compound	space group	system	theory	remark	result	lab value
ZnS (wurtzite), Ca content 33.3% of cation sites	-	relaxed lattice parameters and positions (zero stress), one Zn32Ca16S48 SQS, no configurational averaging	DFT (PBEsol)	not checked against measurements	lattice constant a 4.013 angstrom; c 6.250 angstrom	-
layered hexagonal phase of ZnO containing sodium at 4.17% and boron at 4.17% of the cation sites, constrained to stay flat	-	relaxed lattice parameters and positions (zero stress), one Zn44Na2B2O48 SQS, no configurational averaging	r2SCAN meta-GGA	not checked against measurements	lattice constant a 3.382 angstrom; c 4.563 angstrom	-
perovskite LaLuO3	-	(111) film at +2% biaxial strain, space group P21/c, pseudocubic axes a ≤ b ≤ c	DFT (PBEsol)	not checked against measurements	a 4.145 angstrom; b-axis length 4.145 angstrom; lattice constant c 4.202 angstrom; volume per formula unit 72.12 Å³; mean bridging-anion bond angle between neighbouring octahedra 142.2 °; maximum deviation of the cell angles from 90° 2.1 °	-
wurtzite ZnO co-doped with Li (16.7% of cation sites) and Ga (16.7% of cation sites)	-	relaxed lattice parameters and positions (zero stress), one Zn32Li8Ga8O48 SQS, no configurational averaging	r2SCAN+rVV10	not checked against measurements	lattice constant a 3.203 angstrom; c 5.126 angstrom	-
wurtzite GaN co-doped with Li (8.33% of cation sites) and Ti (16.7% of cation sites)	-	relaxed lattice parameters and positions (zero stress), one Ga36Ti8Li4N48 SQS, no configurational averaging	r2SCAN meta-GGA	not checked against measurements	lattice constant a 3.213 angstrom; c 5.162 angstrom	-
(Be, Sn)-codoped AlN in the rocksalt structure (16.7% and 16.7% of cation sites, respectively)	-	relaxed lattice parameters and positions (zero stress), one Al32Be8Sn8N48 SQS, no configurational averaging	r2SCAN+rVV10	not checked against measurements	lattice constant a 4.142 angstrom	-
perovskite SrZrO3 with 1 Bi for Sr and 1 Na for Sr in 8 formula units	-	lowest arrangement found, stress-free, space group Pm, pseudocubic axes a ≤ b ≤ c	DFT-LDA	not checked against measurements; functionals give different space groups	a 4.038 angstrom; b-axis length 4.044 angstrom; lattice constant c 4.046 angstrom; volume per formula unit 66.05 Å³; mean bridging-anion bond angle between neighbouring octahedra 152.2 °; maximum deviation of the cell angles from 90° 0.9 °	-
superlattice of alternating (110) layers of perovskite SrTiO3 and SrZrO3	-	2/2 superlattice, fully relaxed, space group Pc, pseudocubic axes with a ≤ b	r2SCAN+rVV10	not checked against measurements	a 3.995 angstrom; b-axis length 3.995 angstrom; lattice constant c 4.047 angstrom; volume per formula unit 64.57 Å³; mean bridging-anion bond angle between neighbouring octahedra 161.6 °	-
polar Pca2₁ phase of HfO2 with 3.12 cat.% Sc and 3.12 cat.% P	-	relaxed lattice parameters and positions (zero stress), one Hf30ScPO64 SQS, no configurational averaging	DFT (PBEsol)	not checked against measurements	lattice constant a 5.235 angstrom; b-axis lattice constant 5.017 angstrom; c 5.049 angstrom	-
(Li, Nb)-codoped GaN in the rocksalt structure (16.7% and 16.7% of cation sites, respectively)	-	relaxed lattice parameters and positions (zero stress), one Ga32Li8Nb8N48 SQS, no configurational averaging	r2SCAN+rVV10	not checked against measurements	lattice constant a 4.268 angstrom	-
Pca2₁ Hf0.5Zr0.5O2:C (1.56% anion-site substitution, 1.56% of O sites vacant for charge compensation)	-	relaxed lattice parameters and positions (zero stress), one Hf16Zr16CO62 SQS, no configurational averaging	DFT (PBEsol)	not checked against measurements	lattice constant a 5.221 angstrom; b-axis lattice constant 5.053 angstrom; c 5.078 angstrom	-
sphalerite-structure GaN:(Li,Ta) with 16.7 at.% Li and 16.7 at.% Ta relative to all cations	-	relaxed lattice parameters and positions (zero stress), one Ga32Li8Ta8N48 SQS, no configurational averaging	r2SCAN meta-GGA	not checked against measurements	lattice constant a 4.569 angstrom	-
anatase polymorph of TiO2 with substitution of 1 Ti by In and 1 O by Cl in every 16 formula units	-	stress-free Pm cell, most stable ordering found, in the frame of the ideal anatase cell with a ≤ b	r2SCAN+rVV10	not checked against measurements	a 3.767 angstrom; b-axis length 3.863 angstrom; lattice constant c 9.639 angstrom; volume per formula unit 35.06 Å³; maximum deviation of the cell angles from 90° 0.1 °	-
polar Pca2₁ phase of Hf0.5Zr0.5O2 with 6.25 cat.% La and 6.25 cat.% Ta	-	(001) film, +2% epitaxial strain, one Hf14Zr14La2Ta2O64 SQS supercell	r2SCAN+rVV10	not checked against measurements	lattice constant a 5.378 angstrom; b-axis lattice constant 5.180 angstrom; c 5.041 angstrom	-
(Ca, Hf)-codoped Al0.75Sc0.25N in the rocksalt structure (4.17% and 4.17% of cation sites, respectively)	-	relaxed lattice parameters and positions (zero stress), one Al32Sc12Hf2Ca2N48 SQS, no configurational averaging	r2SCAN+rVV10	not checked against measurements	lattice constant a 4.233 angstrom	-
rock-salt MgO with 2 Cd for Mg in 16 formula units	-	one quasi-random cell, stress-free, space group Fmmm, pseudocubic axes a ≤ b ≤ c	r2SCAN+rVV10	not checked against measurements	a 4.268 angstrom; b-axis length 4.268 angstrom; lattice constant c 4.269 angstrom; volume per formula unit 19.44 Å³; maximum deviation of the cell angles from 90° 0.2 °	-
layered hexagonal phase of GaN containing magnesium at 16.7% and hafnium at 16.7% of the cation sites, constrained to stay flat	-	lattice-matched in plane to wurtzite (0001), biaxially strained by +2%, one SQS supercell (Ga32Mg8Hf8N48)	r2SCAN meta-GGA	not checked against measurements	lattice constant a 3.350 angstrom; c 4.757 angstrom	-
AlAs	F-43m	under a constant hydrostatic pressure of 8 GPa	RPBE	-	a 5.577 angstrom	AlAs (F-43m) at ambient pressure: a = 5.66 Å (298 K)
(Mg, Ge)-codoped GaN in the rocksalt structure (16.7% and 16.7% of cation sites, respectively)	-	relaxed lattice parameters and positions (zero stress), one Ga32Mg8Ge8N48 SQS, no configurational averaging	r2SCAN+rVV10	not checked against measurements	lattice constant a 4.218 angstrom	-
layered hexagonal phase of Al0.75Sc0.25N containing magnesium at 4.17% and hafnium at 4.17% of the cation sites, constrained to stay flat	-	relaxed lattice parameters and positions (zero stress), one Al32Sc12Hf2Mg2N48 SQS, no configurational averaging	r2SCAN+rVV10	not checked against measurements	lattice constant a 3.425 angstrom; c 4.284 angstrom	-
layered hexagonal (held flat) Al0.67Sc0.33N with C on 2.08% of the anion sites and O on 2.08% of the anion sites	-	relaxed lattice parameters and positions (zero stress), one Al32Sc16CN46O SQS, no configurational averaging	DFT-LDA	not checked against measurements	lattice constant a 3.405 angstrom; c 4.249 angstrom	-
layered hexagonal phase of AlN containing zinc at 8.33% and zirconium at 8.33% of the cation sites, constrained to stay flat	-	lattice-matched in plane to wurtzite (0001), biaxially strained by -1%, one SQS supercell (Al40Zn4Zr4N48)	DFT (PBEsol)	not checked against measurements	lattice constant a 3.140 angstrom; c 4.596 angstrom	-
(Zn, Ta) co-doped rutile TiO2 with 2 Zn and 4 Ta on Ti sites in 12 formula units	-	lowest arrangement found, stress-free, space group Cmmm, the ideal rutile cell's axes a ≤ b	r2SCAN+rVV10	not checked against measurements	a 4.648 angstrom; b-axis length 4.648 angstrom; lattice constant c 3.019 angstrom; volume per formula unit 32.61 Å³; maximum deviation of the cell angles from 90° 0.3 °	-
Pca21 HfO2 with N replacing 3.12% of the anions and H replacing 3.12% of the anions	-	Hf32O60N2H2 cell at its equilibrium lattice parameters	DFT-LDA	not checked against measurements	lattice constant a 5.176 angstrom; b-axis lattice constant 4.980 angstrom; c 5.010 angstrom	-